Compound & Symmetry & System & Functional & Remark & Result \\
\hline
neutral hydrolysis of the Zr–N bond of ZrF$_{3}$-NHZr(OH)$_{3}$ (a model cluster for the oxidized zirconium nitride surface) in water & - & hydrolysis pathway, in pure water, 3 extra water molecules treated explicitly & PBE0-D3(BJ)/SMD//B3LYP-D4 & this method missed its lab check; includes the metal's uptake of water; the metal may hold too few waters; forms with a further bridge, which can be much lower, were left out & ΔG$_{RC}$ relative to isolated reactants (T = 25 °C) -147.0 kJ/mol; ΔG‡ (Zr–N cleavage, 25 °C, vs. separated reactants) -85.0 kJ/mol; free energy of the product complex with respect to the isolated reactants at 25 °C -192.3 kJ/mol \\
interstitial O at the Σ9 (114)[1-10] symmetric tilt grain boundary in bcc W & - & one O atom per 0.21 nm² of boundary, pulled along its normal at 0 K with the lateral lattice held, 34-site bicrystal 4.5 Å across at its narrowest with boundaries 13 Å apart & DFT (PBEsol) & not checked against measurements; the boundary with O rearranged before its highest stress & segregation-induced change in ideal GB tensile strength relative to the clean GB -17.8 % \\
indium gallium oxide (amorphous, 1 In per 1 Ga) & - & O atom (bonded to 2 In and 1 Ga; 3.95 Å from the defect) at an O vacancy holding one H (charge +1; as H on metal; the missing O was bonded to 2 In and 1 Ga; nearest metals In at 1.8 Å, In at 2.0 Å, Ga at 2.8 Å, In at 3.6 Å and Ga at 3.7 Å) & r2SCAN meta-GGA & not checked against measurements; a learned potential made the glass; includes a lasting rearrangement of the glass; without the cell's charged background, about 0.2 eV higher per unit of positive charge; with the core hole its sign may differ & initial-state O 1s core-level binding energy shift relative to the O average in the defect-free film 0.04 eV; initial-state contribution to the O 1s binding energy shift, referenced to the same atom with no defect present -0.34 eV \\
a-InGaZnO (In:Ga:Zn = 1:4:1) & - & Ga atom (neighbours O at 1.91, 1.91, 1.94, 1.98 and 2.00 Å; nearest metal Ga at 2.91 Å; 4.72 Å from the defect) at an O vacancy (charge +1; the missing O was bonded to 3 Ga; nearest metals Ga at 1.8 Å, Ga at 2.0 Å, Ga at 2.2 Å, Ga at 3.1 Å and Zn at 3.1 Å) & HSE06 on r2SCAN geometries & a learned potential made the glass; it may ionize in a larger cell; this form is never the stable one in HSE06 & s-orbital spin population in the atom's PAW sphere 0.008 electrons; on-site p spin magnetisation within the PAW radius 0.005 electrons; d-orbital spin population in the atom's PAW sphere 0.001 electrons \\
ruthenium cluster (n = 6) on a monolayer WSe$_{2}$ support & - & minimum-energy configuration found, non-reacted with the surface & DFT (PBEsol) & the same calculation in r2SCAN+rVV10 missed its lab check; its magnetic state differs between methods & −E$_{form}$ per atom of the adsorbed cluster, relative to isolated adatoms (positive = stable) 1.74 eV; single-atom removal energy, referenced to an isolated adatom on the surface 2.44 eV; formation energy per atom relative to the bulk metal 2.95 eV; cluster binding energy per atom with respect to atoms in vacuum (> 0 if bound) 4.82 eV; fragmentation energy into adsorbed clusters of 3 and 3 atoms 4.37 eV \\
SH⁻ formation from La(SH)$_{3}$ by gas-phase DEA with loss of neutral La(SH)$_{2}$ & - & - & r2SCAN-D4//ωB97X-D3(BJ) & not checked against measurements & minimum energy thermochemically required for the reaction at 0 K 1.76 eV \\
amorphous In-Ga oxide (In:Ga = 2:1) & - & O atom (bonded to 2 In and 2 Ga; 3.55 Å from the defect) at interstitial H (charge +1; as a hydroxyl; nearest metals In at 2.4 Å, In at 2.6 Å, In at 2.7 Å, In at 2.7 Å and Ga at 2.9 Å) & HSE06 on r2SCAN geometries & such values missed their lab check; a learned potential made the glass; the sign means little, as η is near 1 & nuclear quadrupole coupling constant C_Q of ¹⁷O -2.56 MHz \\
a-InGaZnO (In:Ga:Zn = 3:1:2) & - & In atom (bonded to 6 O at 2.12 to 2.27 Å), no defects, quench #7 & r2SCAN meta-GGA & such values missed their lab check, which had only other elements; a learned potential made the glass; the sign means little, as η is near 1 & ¹¹⁵In quadrupolar coupling constant C_Q -122 MHz; asymmetry η$_{Q}$ of the quadrupole coupling tensor 0.93 \\
H$_{3}$PO$_{4}$-assisted hydrolysis of the Si–N bond in the silicon oxynitride cluster model Si(OSiH$_{3}$)$_{2}$(OH)-NHSiH$_{3}$ in aqueous solution & - & 3 extra explicit H2O, [etchant] = 1 M, associative pathway & LC-ωPBE-D3(BJ)/SMD//B3LYP-D4 & this method missed its lab check; the change with temperature is unreliable; ωB97M-V's Si-N barriers are far below those from measured etch rates & log10 of the Eyring rate constant per bond (s⁻¹) at 80 °C and 1 M etchant 2.7; log10 of the Eyring rate constant per bond (s⁻¹) at 160 °C and 1 M etchant 2.6 \\
SiGe (F-43m) with B replacing 3.12% of the Ge atoms (7.3×10²⁰ cm⁻³) & - & atomically ordered alloy, neutral dopants on a regular lattice, r2SCAN cell of the dopant-free crystal, SOC off & LAK on r2SCAN geometries & not checked against measurements & rigid-band E$_{V}$ − E$_{F}$ of the undoped host at the same hole density 0.289 eV; rigid-band density of states at the Fermi level of the undoped host at the same hole concentration 4.1e+21 per eV per cm³ \\
CH$_{3}$C(CH$_{2}$)N* → CH$_{3}$CN* + CH$_{2}$* on Si-terminated CoSi$_{2}$(111) & - & - & optB88-vdW//rev-vdW-DF2 & not checked against measurements & energy change of the surface reaction, each species adsorbed on its own 0.82 eV \\
reactant complex of the gas-phase reaction HfCp2Cl2 + Si(OH)(CH3)(OSiH3)2 → Hf(OSi(CH3)(OSiH3)2)Cp2Cl + HCl & - & singlet; second reactant: a molecular model of a silanol beside a methyl; surface modeled: a low-k organosilicate & ωB97X-D3(BJ) & - & interatomic distance R(Hf-Cl) for the bond cleaved during the reaction 2.44 Å; Hf-Cl Mayer bond order (bond broken by the reaction) 0.89; interatomic distance R(H-O) for the bond cleaved during the reaction 0.97 Å; H-O Mayer bond order (bond broken by the reaction) 0.88; hafnium–oxygen distance for the bond that the reaction forms 4.34 Å; MBO of the Hf–O bond that forms in the reaction 0.00 \\
clean (110) surface of In$_{0.5}$Ga$_{0.5}$As & - & reaction PH3(g) → PH2* + H* (dissociative adsorption; PH2 goes to the Ga atom and H to the As atom) at two bonded surface atoms (bare Ga and bare As), 1.46 nm² simulation cell & transition-state theory on r2SCAN+rVV10 & this method missed its lab check on barriers; one random arrangement of the alloy & common logarithm of the barrier-crossing frequency per free site, in s⁻¹, from the gas at 1 Torr and 400 °C -1.8; common logarithm of the barrier-crossing frequency per free site, in s⁻¹, from the gas at 1 Torr and 550 °C -0.9; common logarithm of the barrier-crossing frequency per free site, in s⁻¹, from the gas at 1 Torr and 700 °C -0.3; log₁₀ of the first-order rate constant for reaction from the adsorbed state, in s⁻¹, at 400 °C 3.1; log₁₀ of the first-order rate constant for reaction from the adsorbed state, in s⁻¹, at 550 °C 4.8; log₁₀ of the first-order rate constant for reaction from the adsorbed state, in s⁻¹, at 700 °C 6.0 \\
indium gallium oxide (amorphous, 1 In per 5 Ga) & - & H atom (neighbours Ga at 1.57 Å (which has 3 O), In at 2.10 Å (5 O); nearest O at 2.56 and 2.56 Å) at an O vacancy holding one H (charge 0; as H on metal; the missing O was bonded to 1 In and 2 Ga; nearest metals Ga at 1.8 Å, In at 2.1 Å, Ga at 2.7 Å, Ga at 3.5 Å and Ga at 3.6 Å) & LAK on r2SCAN geometries & a learned potential made the glass; it may ionize in a larger cell; this form is never the stable one in HSE06 & s-orbital spin population in the atom's PAW sphere 0.003 electrons \\
gaseous HfCl3(OPh) & - & name: trichloro(phenoxo)hafnium & B2GP-PLYP-D3(BJ)//ωB97X-D3(BJ) & not checked against measurements & vertical ionization energy 8.98 eV; adiabatic ionisation potential (AIP) 8.59 eV; EA_v -0.06 eV; AEA 0.85 eV; anion VDE 2.20 eV \\
a-InGaZnO (In:Ga:Zn = 2:1:1) & - & O atom (bonded to 4 In at 2.08 to 2.47 Å), no defects, quench #1 & HSE06 on r2SCAN geometries & such values missed their lab check; a learned potential made the glass & nuclear quadrupole coupling constant C_Q of ¹⁷O 3.12 MHz \\
the product complex of the gas-phase abstraction NbBr5 + SiH3 → NbBr4 + SiH3Br & - & doublet & PW6B95-D3(BJ)//ωB97X-D3(BJ) & not checked against measurements & ΔH_298 with respect to the isolated reactants -194.7 kJ/mol \\
bare Ru(0001) versus amorphous Si3N4 with 4.3 NH2 and 4.3 NH per nm² & - & initial uptake of bis(ethylcyclopentadienyl)ruthenium after the inhibitor benzaldehyde (100 Pa; a full layer wherever it stays), precursor at 10 Pa & transition-state theory on optB88-vdW//r2SCAN+rVV10 (no better than guessing on published processes) & r2SCAN+rVV10 missed its lab check on sticking probabilities; first steps on ideal surfaces, not a film's selectivity; one patch of a glass that a learned potential made; the slab has a lower form; this approach missed its lab check on selectivity; uptake on Ru(0001) is rough; uptake on Si3N4 is rough & log10 of the Ru(0001)/Si$_{3}$N$_{4}$ uptake rate ratio at 150 °C 5.3; log10 of the Ru(0001)/Si$_{3}$N$_{4}$ uptake rate ratio at 250 °C 4.3; log10 of the Ru(0001)/Si$_{3}$N$_{4}$ uptake rate ratio at 350 °C 3.6 \\
wurtzite gallium(III) nitride & P6$_{3}$mc & Zr atom occupying a Ga lattice site (Zr$_\text{Ga}$), charge +1, atom: Ga with 4 N at 1.93 to 1.97 Å, 3.3 Å from the defect & HSE06 ΔSCF on r2SCAN geometries & such values missed their lab check, which had only other elements & Ga 2p XPS chemical shift relative to the defect-free host 0.46 eV \\
gas-phase reaction SeMe2 + NH3 → SeMe(NH2) + CH4 & - & - & ωB97M-V//PBE0-D3(BJ) & not checked against measurements & heat of reaction at 298 K (ΔH, negative if exothermic) 29.2 kJ/mol; Gibbs energy change on reaction at 298 K and 1 bar 31 kJ/mol; Gibbs energy change on reaction at 500 K and 1 bar 32 kJ/mol; Gibbs energy change on reaction at 700 K and 1 bar 33 kJ/mol \\
Al-for-Zn substitution at the (10$\bar{1}$0) 180° domain wall of wurtzite-structure ZnO & - & zigzag inversion domain boundary (IDB*), charge state q = +1, one defect per 101 Å² of wall & r2SCAN+rVV10 & - & shortest Al bond length at the most stable site at the domain wall 1.78 Å; Bader atomic charge of Al in the minimum-energy configuration at the domain wall 2.56 e; shortest bond length of Al in the energetically favoured domain 1.79 Å; Q$_{B}$(Al), lower-energy domain 2.56 e \\
NH$_{3}$ adsorbate on non-crystalline InGaZnO$_{4}$ with an areal density of 6.9 OH groups per nm² & - & 0.86 intact molecules per nm² & r2SCAN+rVV10 & one small patch, and a learned potential made the glass; the surface is metastable, as it has a lower form & net QTAIM charge of the adsorbate 0.11 e; adsorption-induced vacuum level shift -0.51 eV \\
reaction HCO* → CH* + O* on Ru/Si-terminated CsCl-type RuSi(110) & - & - & rev-vdW-DF2 & not checked against measurements & energy change of the surface reaction, each species adsorbed on its own -0.38 eV \\
gaseous Co(CO)4 & - & - & PBE0-D3(BJ) & - & dipole moment (magnitude) 0.36 D; HOMO level -7.06 eV; theoretical ε$_{LUMO}$ − ε$_{HOMO}$ 3.74 eV; zero-point correction 84.7 kJ/mol; S°(298 K) 410 J/(mol K) \\
gas-phase addition MoO2(acac)2 + HCl → MoO(acac)2(OH)Cl & - & acac: acetylacetonate & r2SCAN-D4//ωB97X-D3(BJ) & not checked against measurements; part of the path wasn't followed, so the barrier may be higher & activation enthalpy at 298 K relative to the separated reactants on the singlet surface 48.2 kJ/mol \\
InP (indium(III) phosphide) & F$\bar{4}$3m & uniaxial tension along [111] superimposed on a constant hydrostatic pressure of 8 GPa, other stress components relaxed, stress and strain relative to the hydrostatic state & RPBE & - & σ$_{true}$ (tension, ε = 1%) 1.10 GPa; σ$_{true}$ (tension, ε = 2.5%) 2.79 GPa; σ$_{true}$ (tension, ε = 5%) 5.60 GPa; σ$_{true}$ (tension, ε = 7.5%) 8.47 GPa; σ$_{true}$ (tension, ε = 10%) 11.2 GPa; σ$_{true}$ (tension, ε = 12.5%) 13.6 GPa \\
O_i in a-In-Ga-Zn-O (In:Ga:Zn = 5:1:6) & - & at a site where it rests at charge 0 as a peroxide ion, with O bonded to Zn at 1.97 Å, Zn at 1.99 Å, and O bonded to In at 2.15 Å, In at 2.24 Å & HSE06 hybrid DFT & a learned potential made the glass; not checked against measurements, and a related check on crystals missed; the RPA puts such levels lower in energy; one site in one model & E$_{CBM}$ - E(0/2-) 0.42 eV \\
atomic P on the Si-terminated MnP-type RhSi(011) surface & - & axes b < a < c, 1.3 P atoms/nm², most stable site & RPBE on rescaled rev-vdW-DF2 geometries & the same calculation in rev-vdW-DF2 missed its lab check on pure metals & binding energy of P to the surface with respect to gaseous PH$_{3}$ minus 3/2 H$_{2}$ (negative when exothermic) -0.57 eV \\
anatase titania & I4$_{1}$/amd & H atom occupying an O lattice site (H$_\text{O}$) & DD-RSH-CAM & a further charge may be stable; this method missed its lab check & maximum stable charge state 1 e; lowest charge state that is stable 0.00 e \\
gas-phase reaction [GaMe2(NEt2)]2 → 2 GaMe2(NEt2) & - & - & a collision-limit estimate on r2SCAN-D4//PBE0-D3(BJ) & not checked against measurements & log10 of the upper limit to the high-pressure-limit rate constant (s⁻¹) at 200 °C 1.7; log10 of the upper limit to the high-pressure-limit rate constant (s⁻¹) at 300 °C 4.9; log10 of the upper limit to the high-pressure-limit rate constant (s⁻¹) at 400 °C 7.1 \\
amorphous HfO2 with 6.7 F per nm² & - & butanethiol adsorbed, 1.19 nm² cell & r2SCAN+rVV10 & includes a rearrangement of the surface; one patch of a glass that a learned potential made; the slab has a lower form & closest S···Hf contact, S of the molecule to Hf of the surface 2.79 Å; net Bader charge of the adsorbed molecule 0.13 e \\
a-InGaZnO (In:Ga:Zn = 1:3:6) & - & Zn atom (bonded to 4 O; 3.68 Å from the defect) at an O vacancy holding one H (charge -1; as H on metal; the missing O was bonded to 1 Ga and 3 Zn; nearest metals Ga at 1.8 Å, Zn at 1.9 Å, Zn at 2.2 Å, Zn at 2.6 Å and Zn at 3.3 Å) & LAK on r2SCAN geometries & such values missed their lab check; a learned potential made the glass; metals trap two of the electrons, and in HSE06 such forms are almost never as stable as charge +1; the sign means little, as η is near 1 & C_Q (e²qQ/h) of ⁶⁷Zn -18.6 MHz \\